| compound | symmetry | system | functional | remark | result |
|---|---|---|---|---|---|
| Ta2ZrN3 | Ima2 | - | HSE12s | - | density of electronic states g(E) within roughly 0.4 eV on either side of the Fermi level 0.194 states/eV per atom |
| ZnNiCoTi | F222, no. 22 | - | optPBE-vdW | doubtful: the average over energy may be far from the value at the Fermi level itself, and can even change the other way | density of electronic states g(E) within roughly 0.4 eV on either side of the Fermi level 0.610 states/eV per atom |
| TiW₃Si₈ | P4/mmm, no. 123 | - | PBEsol | - | density of electronic states g(E) within roughly 0.4 eV on either side of the Fermi level 0.223 states/eV per atom; shear modulus (VRH average) 172.4 GPa; VRH Young's modulus 405.5 GPa; elastic modulus C11 359.2 GPa; elastic modulus C12 146.7 GPa; elastic modulus C13 101.4 GPa |
| Cu₆PtIrRh₄ | Cm, no. 8 | - | LDA | - | density of electronic states g(E) within roughly 0.4 eV on either side of the Fermi level 1.116 states/eV per atom |
| CrNbC₂ | P4/mmm, no. 123 | - | r2SCAN | - | density of electronic states g(E) within roughly 0.4 eV on either side of the Fermi level 0.321 states/eV per atom; spin polarization near EF 37.64 %; max. Γ phonon freq. (computed cell) 620.9 cm-1; largest on-site spin moment 2.401 μ_B |
| WMo₂Cr₃B₆ | C2, no. 5 | at the lattice parameters of Ta₃Mo₂WB₆ | HISS | - | density of electronic states g(E) within roughly 0.4 eV on either side of the Fermi level 0.379 states/eV per atom |
| Ga₃MgBa | F222, no. 22 | - | OFR2 | - | density of electronic states g(E) within roughly 0.4 eV on either side of the Fermi level 0.347 states/eV per atom |
| MgAlB4 | P6/mmm | 1 + 1 superlattice | HSE06 | - | density of electronic states g(E) within roughly 0.4 eV on either side of the Fermi level 0.083 states/eV per atom |
| NbRb₂F₄ | Fmmm, no. 69 | - | PBEsol | doubtful: it relaxed to a cell whose proportions differ from the given one's by over 8% | density of electronic states g(E) within roughly 0.4 eV on either side of the Fermi level 0.731 states/eV per atom; max. Γ phonon freq. (computed cell) 496.1 cm-1 |
| AgLiO | Cmmm, no. 65 | - | r2SCAN+D3(BJ)-ATM | - | density of electronic states g(E) within roughly 0.4 eV on either side of the Fermi level 0.089 states/eV per atom |
| TiCu | Cmmm | - | HSE06 | - | density of electronic states g(E) within roughly 0.4 eV on either side of the Fermi level 0.728 states/eV per atom |
| hexagonal MoP | - | - | SCAN | - | density of electronic states g(E) within roughly 0.4 eV on either side of the Fermi level 0.381 states/eV per atom |
| Cu₂Rh₂ScHfSi₄ | C222, no. 21 | - | PBEsol | - | density of electronic states g(E) within roughly 0.4 eV on either side of the Fermi level 0.527 states/eV per atom; shear modulus (VRH average) 62.09 GPa; VRH Young's modulus 166.0 GPa; max. Γ phonon freq. (computed cell) 519.7 cm-1; mixing energy relative to ScRhCuSi₂ and HfRhCuSi₂ in the I-4m2 structure 2.587 meV per atom; Poisson's ratio from the Hill-averaged bulk and shear moduli 0.337 |
| OsHI₆ | C2/m, no. 12 | at 2 GPa | rVV10 | - | density of electronic states g(E) within roughly 0.4 eV on either side of the Fermi level 0.929 states/eV per atom; max. Γ phonon freq. (computed cell) 888.8 cm-1 |
| Sn4CGe3 | Amm2 | - | HSE06 | - | density of electronic states g(E) within roughly 0.4 eV on either side of the Fermi level 0.210 states/eV per atom |
| FeV₃Ti₂ | R-3m, no. 166 | - | AM05 | - | density of electronic states g(E) within roughly 0.4 eV on either side of the Fermi level 1.079 states/eV per atom |